Computed values

α-cristobalite SiO2(101) with 4.9 single silanols per nm², reaction O-Si(OEt)3* + H2O → O-Si(OH)(OEt)2* + EtOH (co-reactant's ligand exchange; following O-H* + Si(OEt)4 → O-Si(OEt)3* + EtOH; the grafted Si is bonded to one O of the surface), 1.63 nm² cell by transition-state theory on ωB97M-V//r2SCAN+rVV10 (remark: r2SCAN+rVV10 missed its lab check on barriers; a higher saddle may lie on the way) → decadic logarithm of the rate per available site in 1/s, from the gas phase over the barrier, at 1 Torr and 100 °C -9.0, decadic logarithm of the rate per available site in 1/s, from the gas phase over the barrier, at 1 Torr and 200 °C -7.0, decadic logarithm of the rate per available site in 1/s, from the gas phase over the barrier, at 1 Torr and 300 °C -5.7, decadic logarithm of the rate per available site in 1/s, from the gas phase over the barrier, at 1 Torr and 400 °C -4.8, log10(k/s⁻¹) from the adsorbed state at 100 °C -6.3, log10(k/s⁻¹) from the adsorbed state at 200 °C -2.6
single tin adatom at the B-type step edge, with its triangular microfacet, on rhodium (111) by transition-state theory on r2SCAN+rVV10 with PBEsol's prefactor (remark: this method missed its lab check on barriers; the slab's magnetism may be an artefact; only a scale, as the barrier is under 3 kT) → terrace hopping rate per path at 400 °C 1.2e+11 s⁻¹
Al vacancy near the pseudomorphic Al0.5Ga0.5N/GaN(0001) interface, depth 4.1 Å in Al0.5Ga0.5N from interface 1, GaN Ga-face (0001) contacting Al0.5Ga0.5N, bonded to 4 N by HSE06 hybrid DFT (remark: one site in one model; this method missed its lab check) → one third of the trace of the 14N hyperfine tensor A, atom with the most spin, charge state -1 17.0 MHz
bare hexagonal La2O3(0001), Cl atom (bonded to 2 La of the surface) of reacted Si2Cl6 (split into Cl4Si2 (on La and O) and 2 × Cl (on La)), coverage 0.83 per nm² by HSE06 ΔSCF on r2SCAN+rVV10 geometries (remark: its lab check passed, but had no case like this; other products may be lower; a little less sure, as it converged slowly) → Cl 2p3/2 binding energy (referenced to the vacuum level of the adsorbate-free surface, calibrated to one measured line) 202.18 eV
gas-phase reaction Hf(MeCp)2(CH3)2 + SiF(OH)(OSiH3)2 → Hf(OSiF(OSiH3)2)(MeCp)(CH3)2 + MeCpH, second reactant: a molecular model of a silanol beside a fluoride; surface modeled: silica; MeCpH: 1-methylcyclopentadiene by transition-state theory with Eckart tunneling on ωB97M-V//ωB97X-D3(BJ) (remark: not checked against measurements; part of the path wasn't followed, so the barrier may be higher) → log₁₀ of the rate coefficient in cm³ molecule⁻¹ s⁻¹ at 100 °C in the high-pressure limit -24.6, log₁₀ of the rate coefficient in cm³ molecule⁻¹ s⁻¹ at 200 °C in the high-pressure limit -23.2, log₁₀ of the rate coefficient in cm³ molecule⁻¹ s⁻¹ at 300 °C in the high-pressure limit -22.2, log₁₀ of the rate coefficient in cm³ molecule⁻¹ s⁻¹ at 400 °C in the high-pressure limit -21.5
the gas-phase abstraction Al(CH3)2Cl + GeH3 → Al(CH3)2 + GeH3Cl by r2SCAN-D4//ωB97X-D3(BJ) → ΔH_r(T = 298 K) 105.4 kJ/mol
hydroxylated monoclinic HfO2(001), with 7.6 bridging OH per nm², then modified (OH replaced by Cl: 5.7 per nm²), recoil ejection of HfCl from the surface, E_kick = 13.77 eV away from the surface along its normal, on HfCl as a whole incl. bridging ligands, single run, 4 Hf-O, 1 Hf-Cl and 1 Cl-Hf anchoring bonds, Hf 2.52 Å below the topmost atom, 1.06 nm² cell, 0 K, fragment tracked as kicked atoms with attached ligands, dissociated ones removed by r2SCAN molecular dynamics (remark: may be off, as the trajectory didn't conserve energy well) → normal-component kinetic energy of the leaving fragment at 14.8 fs 12.00 eV, normal-component kinetic energy of the leaving fragment at 31.3 fs 8.86 eV, normal-component kinetic energy of the leaving fragment at 50.8 fs 6.09 eV, normal-component kinetic energy of the leaving fragment at 74.8 fs 3.77 eV, normal-component kinetic energy of the leaving fragment at 106.3 fs 2.08 eV, normal-component kinetic energy of the leaving fragment at 152.8 fs 0.60 eV
C (carbon) (space group Fd-3m), Pt on a lattice site, charge -2, spin 1, about C3v symmetry, nucleus: C with 4 C at 1.51 to 1.56 Å, 3.86 Å from the atom with the most spin, mean of 3 alike by HSE06 hybrid DFT (remark: the ground state is unsure) → principal ¹³C hyperfine coupling constant of smallest magnitude 6.80 MHz, middle principal component of the carbon-13 HFC tensor (ordered by magnitude) 6.86 MHz, largest-magnitude principal value of the ¹³C hyperfine tensor 8.81 MHz, core spin-polarisation contribution to the ¹³C Fermi contact term -0.45 MHz
Ge(110), with one F on each top Ge atom, etch step (*Ge)GeF3 + Br2(g) → *GeBr + GeBrF3(g) (Br2 breaking the last Ge-Ge back bond; once the site has reacted with 2 F2), 1.36 nm² cell by r2SCAN+rVV10 → ΔE_ZPE for the reaction, from isolated reactants to isolated products 0.01 eV
MoSi2(110) surface step SiH2Br2(a) → SiHBr2(a) + H(a) (tetragonal phase, Mo/Si-terminated) by RPBE//rev-vdW-DF2 (remark: it probably has a faster way to split; no saddle was found on the path) → energy barrier of the proposed pathway from the adsorbed reactant 0.02 eV, highest energy on the proposed pathway, relative to the vapour-phase reactant -0.84 eV
a-Al2O3 functionalized with OH at 7.2 groups/nm², surface Al atom (bonded to 4 O; 3.0 Å below the adsorbate-free surface's top heavy atom) beside reacted Mo(NtBu)2(NMe2)2 (turned into C12H31MoN4 (with H from the slab, on O)), adsorbed at an areal density of 0.45/nm² by HSE06 ΔSCF on r2SCAN+rVV10 geometries (remark: its lab check passed, but had no case like this; one small patch, and a learned potential made the glass; the surface is metastable, as it has a lower form; its calibration, in a metal, may not carry over; other products may be lower) → Al 2p3/2 binding energy (referenced to the vacuum level of the adsorbate-free surface, calibrated to one measured line) 79.31 eV
gas-phase protolysis TaH2Cp2(OH) + H2O → TaHCp2(OH)2 + H2 by ωB97M-V//ωB97X-D3(BJ) (remark: this method missed its lab check on transition metals' reaction enthalpies) → ΔH_r(T = 298 K) -45.7 kJ/mol, Gibbs free energy change for the reaction at 100 °C and 1 bar -34.1 kJ/mol, Gibbs free energy change for the reaction at 200 °C and 1 bar -31.2 kJ/mol, Gibbs free energy change for the reaction at 300 °C and 1 bar -28.6 kJ/mol, Gibbs free energy change for the reaction at 400 °C and 1 bar -26.2 kJ/mol
gas-phase conversion of RhF6 to Rh(CH3S)F5 via protonolysis by CH3SH with release of HF by PBE0-D3(BJ)//ωB97X-D3(BJ) (remark: the same calculation in ωB97M-V missed its lab check on activation energies; DFT didn't confirm the whole path) → H(TS) − H(separated reactants) at 298 K, quartet path, step 2 of 2 -177.6 kJ/mol
amorphous gallium zinc oxide with an atomic Ga:Zn ratio of 1:1, Zn atom (bonded to 4 O; 2.93 Å from the defect) at interstitial H (charge +1; as a hydroxyl; nearest metals Ga at 2.4 Å, Zn at 2.4 Å, Ga at 2.7 Å, Ga at 2.7 Å and Zn at 2.9 Å) by r2SCAN meta-GGA (remark: such values missed their lab check; a learned potential made the glass; includes a lasting rearrangement of the glass) → ⁶⁷Zn quadrupolar coupling constant C_Q 21.0 MHz, asymmetry η_Q of the quadrupole coupling tensor 0.50
diamond cubic silicon (space group Fd-3m), complex formed by As on a lattice site and As on a lattice site, μ_tot(q = +2) = 0 μB, μ_tot(q = +1) = 1 μB by HISS + one-dimensional multiphonon theory with HSE06 coupling (remark: the pair isn't bound at some charges; from an extrapolated curve; other routes probably dominate; such values missed their lab check badly, and real capture can be far faster) → electron capture cross section by direct multiphonon emission at room temperature for the defect in charge state +2 6.8e-17 cm²
beta-gallium(III) oxide, substitutional Fe impurity at the Ga site, charge -1, spin 2, on the Ga site with 6 O at a mean 2.00 Å, about Cs symmetry, nucleus: Fe with 6 O at 2.01 to 2.22 Å, part of the defect and with the most spin by DD-PBE0 on HSE06 geometries (remark: transition-metal guests' couplings missed their lab check; the orbital term is left out, and may be large) → isotropic hyperfine constant a of iron-57 -21.9 MHz, ⁵⁷Fe dipolar hyperfine parameter A_dip (A∥ = A_iso + 2A_dip) 5.71 MHz
amorphous indium zinc oxide with an atomic In:Zn ratio of 2:1, In atom (bonded to 6 O; 3.86 Å from the defect) at interstitial H (charge -1; as a hydroxyl; nearest metals Zn at 2.5 Å, Zn at 2.6 Å, In at 2.7 Å, In at 2.8 Å and In at 2.9 Å) by r2SCAN meta-GGA (remark: not checked against measurements; a learned potential made the glass; metals trap two of the electrons, and in HSE06 such forms are almost never as stable as charge +1; includes a lasting rearrangement of the glass; without the cell's charged background, about 0.2 eV higher per unit of positive charge; with the core hole its sign may differ) → initial-state contribution to the In 1s binding energy shift from the average over In atoms in the defect-free film -0.23 eV, initial-state In 1s core-level binding energy shift relative to the same atom in the defect-free structure 0.01 eV
amorphous In-Ga-Zn oxide (In:Ga:Zn = 2:3:1), O atom (bonded to 2 Ga and 1 Zn; 2.76 Å from the defect) at interstitial H (charge -1; as a hydroxyl; nearest metals Zn at 2.3 Å, Ga at 2.5 Å, In at 2.7 Å, In at 3.0 Å and Ga at 3.1 Å) by r2SCAN meta-GGA (remark: not checked against measurements; a learned potential made the glass; it may ionize in a larger cell; metals trap two of the electrons, and in HSE06 such forms are almost never as stable as charge +1; includes a lasting rearrangement of the glass; without the cell's charged background, about 0.2 eV higher per unit of positive charge; with the core hole its sign may differ) → initial-state contribution to the O 1s binding energy shift from the average over O atoms in the defect-free film -0.18 eV, initial-state O 1s core-level binding energy shift relative to the same atom in the defect-free structure -0.04 eV
MgZnO2 (Pmc21) with Mo on 6.25% of the Mg sites (1.3×10²¹ cm⁻³), ordered alloy, periodic array of neutral dopants, at the undoped r2SCAN lattice, site symmetry 1, no spin-orbit coupling by r2SCAN meta-GGA (remark: not checked against measurements; another form is close in energy, and other methods may prefer it) → computed majority-channel Mo d gap-level centroid, E − E_VBM 1.80 eV, computed bottom of the Mo d level in the majority-spin channel within the bandgap, relative to the valence band maximum 1.71 eV, computed top of the majority-spin-channel Mo d defect band in the gap, referenced to the VBM 1.91 eV, occupation of the Mo d level in the gap, majority spin 100 %, share on Mo of the majority-spin Mo d level in the gap 76 %
bare amorphous-InGaZnO4 surface, band of the antisymmetric deformation of CH3 bonded to Ga (2 modes per cell) at the reacting site after the step AlMe2* → AlMe* + Me* (earlier: AlMe3 monomer dissociates at its bond to Me), lateral cell size 1.2 nm² by rev-vdW-DF2 (remark: not checked against measurements; one small patch, and a learned potential made the glass; the product may have lower forms) → integrated IR absorption intensity per cell, polarised along the surface normal 2.7 km/mol
monoclinic zirconium dioxide (space group P2_1/c), complex formed by a substitutional N impurity at the O site and a substitutional Ta impurity at the Zr site, charge -1, spin 1/2, on the O site with 4 Zr at a mean 2.21 Å, about C1 symmetry, nucleus: Zr with 6 O at 2.08 to 2.29 Å and 1 N at 2.12 Å, 3.93 Å from the atom with the most spin by r2SCAN on HSE06 geometries → local spin population from Voronoi analysis 0.032 electrons
amorphous indium zinc oxide with an atomic In:Zn ratio of 5:1, O atom (bonded to 4 In; 2.46 Å from the defect) at an O vacancy (charge +2; the missing O was bonded to 3 In; nearest metals In at 2.3 Å, In at 2.5 Å, In at 2.8 Å, In at 3.2 Å and In at 3.2 Å) by r2SCAN meta-GGA (remark: not checked against measurements; a learned potential made the glass; without the cell's charged background, about 0.2 eV higher per unit of positive charge; with the core hole its sign may differ) → initial-state contribution to the O 1s binding energy shift from the average over O atoms in the defect-free film 0.28 eV, initial-state O 1s core-level binding energy shift relative to the same atom in the defect-free structure 0.17 eV
H3PO4 attack on a Ge(OH)3-OSiH3 cluster representing oxidized SiGe with Ge–O bond rupture in aqueous medium, 1 M etchant, 6 more waters treated explicitly, associative channel by ωB97M-V/SMD//B3LYP-D4 (remark: this method missed its lab check) → electronic energy of the reactant complex relative to the isolated reactants -56.9 kJ/mol, electronic energy of the Ge–O bond-forming first transition state with respect to the separated reactants -31.8 kJ/mol, ΔE_elec of the first intermediate (adduct) vs. separated reactants -59.9 kJ/mol, electronic energy of TS2 (H transfer) relative to the separated reactants -30.7 kJ/mol, ΔE_el(separated reactants → adduct IM2) -35.0 kJ/mol, electronic energy of TS3 (Ge-O bond cleavage) relative to the separated reactants -31.4 kJ/mol
rhombohedral yttrium oxyfluoride, substitutional Be impurity at the Y site by r2SCAN with HSE06 band edges (remark: this method missed its lab check on levels) → ZPL of the conduction-band-to-defect transition (initial charge state 0) 5.34 eV, reorganisation energy λ for electron capture by a centre of charge 0 1.62 eV, average vibrational quantum for electron capture by a centre of charge 0 49 meV, HR factor S, lower limit (e⁻ capture, charge state 0) 32.8, classical barrier for nonradiative electron capture in the 0 charge state 2.14 eV, 300 K emission peak width (FWHM) for capture of a CBM electron by the 0 charge state 0.77 eV
HfZrO4 (HZO) (space group Pc), complex formed by a substitutional C impurity at the O site and a substitutional Si impurity at the Hf site, polar orthorhombic phase, Hf and Zr in alternate (001) planes, charge +2, at a 4-fold site of O, C1 symmetry, local vibrational mode: the 3rd highest of 3, shared by the defect's Si and C by r2SCAN meta-GGA (remark: may lie within the host's longitudinal optical band) → proportion of the vibrational mode's kinetic energy localised on the carbon of the defect 0.48, modal KE fraction (O neighbour, 1.44 Å from defect C) 0.29, proportion of the vibrational mode's kinetic energy localised on the silicon of the defect 0.10, modal KE fraction (O neighbour, 1.69 Å from defect Si) 0.03
Ta (space group Im-3m), kink in the step along [001] on the (110) surface, unreconstructed, from the vicinal (10 5 -1) surface with kinks 8.2 Å apart and terraces 7.0 Å wide, mean over the Ta atoms with 13 neighbours within 3.41 Å by DFT (PBEsol) → displacement Δz from the ideal bulk site along the outward normal of the vicinal surface -0.06 Å, mean bond strain with respect to the bulk crystal -1.1 %, centre of gravity of the occupied d states referenced to the Fermi energy -1.85 eV
bulk AlF3 (space group R-3c), etch reaction AlF3(s) + 3 Hacnac(g) → Al(acnac)3(g) + 3 HF(g) (acnac = 4-iminopent-2-en-2-olate) by rev-vdW-DF2//r2SCAN+rVV10 (remark: only r2SCAN+rVV10 has a lab check's verdict) → net reaction energy per atom removed 2.64 eV
wurtzite beryllia (space group P6_3mc), Va_{O}-mediated S_{O} diffusion, path: the lowest for long-range travel within one plane, charge +2 by HSE06 hybrid DFT (remark: a rival form or path lies close; not checked against measurements) → lowest principal value of the elastic dipole difference, saddle point minus orientation-averaged ground state (positive = expansive) -8.7 eV, middle eigenvalue of ΔP = P_saddle − ⟨P_ground state⟩, with ⟨ ⟩ the average over orientations (positive for lattice expansion) 1.6 eV, maximum eigenvalue of the elastic dipole difference P_saddle − ⟨P_gs⟩, with ⟨ ⟩ the average over orientations (positive = expansive) 11.3 eV
the reaction IrCl(CO)* → IrCl* + CO* on Si-terminated IrSi(011) (axes b < a < c) precovered with 2.5 Cl per nm², 1.57 nm² cell by RPBE//rev-vdW-DF2 → reverse E_a relative to isolated adsorbed products 0.30 eV, transition-state energy relative to that on the clean surface, both referenced to the gas phase 0.17 eV
reaction Pt(CH3)2(cod)(g) + 2 HCHO(g) → Pt(s) + 5 C2H2(g) + 2 CO(g) + 6 H2(g), cod: 1,5-cyclooctadiene by ωB97M(2) with measured sublimation enthalpies (remark: the same calculation in ωB97M-V missed its lab check) → ΔH_298K for the reaction 11.05 eV
bixbyite indium(III) oxide, substitutional Mo impurity at the In site, spin-1 defect with charge +1, at the indium site surrounded by 6 oxygen atoms at an average of 2.19 Å, symmetry close to C2 by PBEsol on HSE06 geometries → total net spin on indium atoms 0.18 electrons, total net spin on molybdenum atoms 1.32 electrons, total net spin on oxygen atoms 0.50 electrons
Si0.5Ge0.5(100), with OH on each dimer's Si and H on its Ge, on alternate sides of the row, Zn atom (in C2H5Zn; bonded to C, and to O of the surface) of the adsorbed product of the step O-H* + ZnEt2 → O-ZnEt* + C2H6, coverage 0.82 per nm² by HSE06 ΔSCF on r2SCAN+rVV10 geometries (remark: its lab check passed, but had no case like this; one random arrangement of the alloy; its calibration, in a metal, may not carry over; the product may have lower forms) → Zn 2p3/2 binding energy (referenced to the vacuum level of the adsorbate-free surface, calibrated to one measured line) 1027.59 eV